Simulation summary

## m-HfO$_{2}$, nearest-neighbor Vac$_{O}$–Nb$_{Hf}$ pair, charge +2, spin 1/2, on the O site with 3 Hf at a mean 2.08 Å, about C1 symmetry, nucleus: Hf with 6 O at 2.02 to 2.21 Å, 3.47 Å from the atom with the most spin
DD-PBE0 on HSE06 geometries results
remark: hardly checked against measurements for such a metal; the isotropic part lacks core polarization
¹⁷⁷Hf Fermi contact hyperfine interaction: 14.6 MHz
axial part (A∥ − A$_{iso}$)/2 of the ¹⁷⁷Hf hyperfine tensor: 5.45 MHz

## HfZrO$_{4}$ (space group Pc, #7), nearest-neighbor Vac$_{O}$–Sr$_{Hf}$ pair, polar orthorhombic phase, Hf and Zr in alternate (001) planes, charge +1, spin 1/2, on the O site with 2 Hf and 1 Zr at a mean 2.11 Å, about C1 symmetry, nucleus: Hf with 7 O at 2.09 to 2.23 Å, 3.81 Å from the atom with the most spin
DD-PBE0 on HSE06 geometries results
remark: this charge is never the stable one; the isotropic part lacks core polarization
¹⁷⁷Hf Fermi contact hyperfine interaction: -10.6 MHz
axial part (A∥ − A$_{iso}$)/2 of the ¹⁷⁷Hf hyperfine tensor: 1.16 MHz